Calculated properties

Y2MnS4 in Cmc2_1, No. 36, (1 3 0) facet, top layer S, then Y and S by DFT (r2SCAN) => specific surface energy 0.6 J m-2
Ba2CaIn2P4 in C2/m, (001) surface, ending in Ba over P by r2SCAN+rVV10 (remark: The ionisation energy lies outside the usual range, so it may be wrong) => specific surface energy 0.8 J m-2
Zr5Te6 in P-3m1, No. 164, (10-10) facet, top layer Te, then 2 Te, 2 Zr and Zr by r2SCAN+rVV10 => specific surface energy 0.9 J m-2
Mg2RuO4 in P4_122, No. 91, (1 1 0) facet, top layer half a plane of Mg, then Mg2Ru2O6 by DFT (r2SCAN) => specific surface energy 1.4 J m-2